Compound; Space group; Case; Theory; D(E) averaged from about 0.4 eV below to about 0.4 eV above E_F [states/eV per atom]
titanium aluminum indium carbide Ti6AlInC2; P4/mmm, No. 123; 1 + 1 superlattice; GGA-PBEsol; 0.686